Calculations on a 2D sheet of ordered In0.5Ga0.5S with PBEsol+D3 yield an electron effective mass of 0.21 m_e.